Calculated properties

* NaYTiNbO6F (#91): DFT-HSE06 formation energy from the elements -3.1 eV/atom